Calculated properties

We ran PBE on MnP-type chromium arsenide and found that its longest As–X distance (X = first-shell neighbor) is 2.580 angstrom.

When ordered NbAs0.5P0.5 in Imm2, orthorhombic (+1.5% [001] uniaxial strain) is calculated with PBEsol, the longest As–X distance (X = first-shell neighbor) is 2.612 angstrom and the mean transverse normal strain is -0.397 %.

We ran r²SCAN on PtCuAsS2 in Cmc21, orthorhombic (+1.2% [010] uniaxial strain) and found that its longest As–X distance (X = first-shell neighbor) is 2.461 angstrom and its mean transverse normal strain is -0.377 %.

We ran PBE on InGaAl8As10 in Cm, monoclinic ((100) plane strained biaxially by +2%) and found that its longest As–X distance (X = first-shell neighbor) is 2.662 angstrom and its (100) out-of-plane strain is -1.059 %.

When GaB3N2As2 in Pmm2, orthorhombic (under an applied pressure of 4 GPa) is calculated with rVV10, the longest As–X distance (X = first-shell neighbor) is 2.150 angstrom and the ΔV/V is -8.696 %.

When ordered In0.5Ga0.5As in Cm, monoclinic (-2.4% [100] uniaxial strain) is calculated with PBE, the longest As–X distance (X = first-shell neighbor) is 2.669 angstrom and the mean transverse normal strain is 0.637 %.

We ran PBEsol on InGa2As3 in Imm2, orthorhombic ((010) plane strained biaxially by +0.5%) and found that its longest As–X distance (X = first-shell neighbor) is 2.636 angstrom and its (010) out-of-plane strain is -0.288 %.

When Ga6PNAs3Sb in Cm (+1% biaxial strain in the (010) plane) is calculated with PBE, the longest As–X distance (X = first-shell neighbor) is 2.495 angstrom and the (010) out-of-plane strain is -0.618 %.

When MoAsI in Pnma, orthorhombic ((001) plane strained biaxially by -1%) is calculated with PBE+D3(BJ), the longest As–X distance (X = first-shell neighbor) is 2.931 angstrom and the (001) out-of-plane strain is 0.520 %.

When LuSbAs in C2 (-3% uniaxial strain along [010]) is calculated with PBEsol, the longest As–X distance (X = first-shell neighbor) is 3.187 angstrom and the mean transverse normal strain is 0.785 %.

When Zn2AsBr in P2, monoclinic ((001) plane strained biaxially by -1.6%) is calculated with PBE+D3(BJ), the longest As–X distance (X = first-shell neighbor) is 2.524 angstrom and the (001) out-of-plane strain is 1.005 %.

We ran PBE+D3(BJ) on Al3B5As8 in Pm, monoclinic (under an applied pressure of 3 GPa) and found that its longest As–X distance (X = first-shell neighbor) is 2.161 angstrom and its ΔV/V is -3.590 %.

We ran PBE on InAlPAs in Pmm2, orthorhombic and found that its longest As–X distance (X = first-shell neighbor) is 2.630 angstrom.

We ran PBEsol on Cs4GaVAs4 in I222, orthorhombic ((010) plane strained biaxially by -3.6%) and found that its longest As–X distance (X = first-shell neighbor) is 2.475 angstrom and its (010) out-of-plane strain is 4.461 %.

We ran PBE on CsKCr4As4 in C2/m, monoclinic (under an applied pressure of 3 GPa) and found that its longest As–X distance (X = first-shell neighbor) is 2.483 angstrom and its ΔV/V is -5.077 %.

When Ga3N2As in Imm2, orthorhombic is calculated with PBE, the longest As–X distance (X = first-shell neighbor) is 2.430 angstrom.